Calculated properties

Q: What does HSE06 hybrid DFT give for Ag2AuTlTiO4 (P-42m)?
A: The theoretical VBM–CBM gap is 1.53 eV.

Q: What does r²SCAN+D3(BJ) give for AgGaCl3Br (P1) (uniaxial [100] strain of +2%, laterally clamped)?
A: The theoretical VBM–CBM gap is 3.66 eV.

Q: What does r2SCAN meta-GGA give for CuIn2 (Fm-3m)?
A: The N(E) within ~0.2 eV of E_F is 0.321 states/eV per atom, the mean Fermi speed is 13.24 10⁵ m/s, the ħω_p (directional average) is 8.560 eV and the direction-averaged ρλ is 9.106 10⁻¹⁶ Ω m².

Q: What does DFT (PBEsol) give for YbHgSn (P6_3mc) (+1% (0001) biaxial strain)?
A: The strain energy E_s is 2.068 meV atom⁻¹ and the average in-plane stress (tensile positive) is 1.315 GPa.

Task: estimate the HSE06 hybrid DFT result for Ba2PbSnSe3S (Pm).
Answer: m_e* 0.32 m₀

Q: What does DFT (PBEsol) give for rocksalt ZnO (-0.5% [001] uniaxial strain)?
A: The frequency of the lowest Γ-point optical mode (negative values denote imaginary frequencies) is 228.4 cm^-1.

Task: estimate the HSE06 hybrid DFT result for Ba4Se3SI4 (C2).
Answer: theoretical VBM–CBM gap 1.78 eV

Q: What does TM give for SrPt3Tl2 (P6/mmm)?
A: The N(E) within ~0.2 eV of E_F is 0.292 states/eV per atom.

Q: What does HSE06 hybrid DFT give for Fr2WOCl5 (I4mm) (pressurized to 4 GPa)?
A: The cell volume per atom is 26.2 Å³/atom.

Task: estimate the PET-MAD-S 1.6 (machine-learned potential) result for C3Ge2Si (Imm2) (remark: without LO-TO splitting).
Answer: highest optical phonon frequency at Γ 850 cm^-1

Q: What does HSE06 hybrid DFT give for CuIn3As2S2 (P-4m2) (same cell size and shape as CuIn3P2S2)?
A: The theoretical VBM–CBM gap is 0.80 eV.

Q: What does OFR2 give for D022 NbAl3?
A: The cell volume per atom is 15.6 Å³/atom.

Task: estimate the RS-DDH result for AlSnTe3 (P-31m) (+2% (0001) biaxial strain).
Answer: theoretical VBM–CBM gap 0.65 eV

Q: What does DFT (PBEsol) give for Sc2Ga (I4/mmm)?
A: The cell volume per atom is 20.1 Å³/atom.

Q: What does MACE-MPA-0 (machine-learned potential) give for V3Zn (Pm-3n) (remark: without LO-TO splitting)?
A: The highest optical phonon frequency at Γ is 170 cm^-1.

Task: estimate the MACE-MPA-0 (machine-learned potential) result for Hf3TiPd2 (P4mm) (-1.6% (001) biaxial strain).
Answer: frequency of the lowest Γ-point optical mode (negative values denote imaginary frequencies) 59.52 cm^-1

Q: What does PET-OMat-S (machine-learned potential) give for Mg2ScSn (P4/mmm)?
A: The frequency of the lowest Γ-point optical mode (negative values denote imaginary frequencies) is 142.1 cm^-1.

Q: What does DFT (PBEsol) give for TiTaRu2 (Cmcm) (remark: doubtful: the average over energy may be far from the value at the Fermi level itself, and can even change the other way)?
A: The N(E) within ~0.2 eV of E_F is 1.003 states/eV per atom.

Task: estimate the PET-OMat-S (machine-learned potential) result for Co4PtNi (P6/mmm) (pressurized to 9 GPa) (remark: without LO-TO splitting).
Answer: highest optical phonon frequency at Γ 305 cm^-1

Task: estimate the r2SCAN meta-GGA result for Cs2RbKF4 (P2/m) (remark: doubtful).
Answer: orientationally averaged effective hole mass (harmonic average) 2.579 m₀

Q: What does DFT (PBEsol) give for AcBr2I (Cmcm) (+3% [010] uniaxial strain)?
A: The theoretical VBM–CBM gap is 2.62 eV.

Task: estimate the rVV10 result for WVS3Se (P3m1) (+1% (0001) biaxial strain).
Answer: frequency of the lowest Γ-point optical mode (negative values denote imaginary frequencies) 27.32 cm^-1

Q: What does DFT (PBEsol) give for Zr2NbN (P6_3/mmc) (remark: without LO-TO splitting)?
A: The highest optical phonon frequency at Γ is 509 cm^-1.

Task: estimate the r2SCAN meta-GGA result for RbK2InCl4 (P2/m) (remark: without LO-TO splitting).
Answer: highest optical phonon frequency at Γ 149 cm^-1

Task: estimate the r²SCAN+SOC result for Au5In (P4/mmm).
Answer: N(E) within ~0.2 eV of E_F 0.330 states/eV per atom

Q: What does DFT (PBEsol) give for RhPtAl2 (Cmmm)?
A: The Voigt-Reuss-Hill Poisson ratio ν_VRH is 0.341, the aggregate compressional wave velocity V_P is 5.369 km/s, the shear sound speed (polycrystalline) is 2.639 km/s and the Debye temperature from elastic constants is 368.4 K.

Q: What does MACE-MPA-0 (machine-learned potential) give for Ge3Se2Te (P2_1/m) (remark: doubtful: the cell's symmetry or starting geometry may have kept it from a lower structure; without LO-TO splitting)?
A: The highest optical phonon frequency at Γ is 183 cm^-1.

Task: estimate the PBEsol+U result for BaMoBiO6 (P312).
Answer: cell volume per atom 16.5 Å³/atom

Task: estimate the rVV10 result for Hg2Br3I (Cm) (pressurized to 1 GPa).
Answer: cell volume per atom 31.8 Å³/atom

Q: What does HSE06 hybrid DFT give for SrZnInGa2 (Imm2) (remark: without LO-TO splitting)?
A: The highest optical phonon frequency at Γ is 218 cm^-1.

Q: What does MS0 give for Cu2ZnTiS2Se2 (Fmm2) (remark: doubtful: it includes the strain energy of another functional's geometry)?
A: The formation energy is -0.66 eV per atom.

Task: estimate the MVS result for tetragonal zircon BiVO4 (I4_1/amd).
Answer: theoretical VBM–CBM gap 2.57 eV